Computed values

C2H6N10S2 (P-1) / r²SCAN+D3(BJ) / energy of formation: 0.17 eV per atom
WTa2Al8 (C2/m) / r²SCAN / computed band gap: 0.00 eV
Ta3Ni (Pm-3n) / r²SCAN (remark: doubtful: the average over energy may be far from the value at the Fermi level itself, and can even change the other way) / density of states within about 0.2 eV of the Fermi level: 0.912 states/eV per atom
La4NiPdN4 (Cmmm), +1.2% biaxial strain parallel to (001) / r²SCAN / lattice constant a: 5.356 Å / lattice constant b: 12.64 Å / lattice constant c: 5.244 Å / density: 7.266 g/cm³ / mean distance to the nearest neighbour: 2.177 Å / shortest distance from Pd to its first shell of neighbours: 2.102 Å
FeCo (R-3m) / r²SCAN (remark: doubtful: it relaxed to a cell whose proportions differ from the given one's by over 8%) / net moment: 2.35 μB per atom [measured: FeCo (CsCl type (B2), Pm-3m): saturation moment per atom 2.35 μB (atomically ordered)]
CdO (Fm-3m), -1% biaxial strain in the (110) plane / PET-MAD-S 1.6 (machine-learned potential) / energy relative to the unstrained cell: 1.797 meV/atom / mean in-plane stress, positive in tension: -2.221 GPa
MgTlAlTe4 (I-4) / r²SCAN / bulk modulus: 26 GPa
AgSnSb (P3m1), +1% biaxial strain in the (0001) plane / vdW-DF-C09 (remark: doubtful: it relaxed to a cell whose proportions differ from the given one's by over 8%) / density of states within about 0.2 eV of the Fermi level: 0.505 states/eV per atom / mean Fermi velocity: 8.974 10⁵ m/s / energy relative to the unstrained cell: 0.449 meV/atom / mean in-plane stress, positive in tension: 0.218 GPa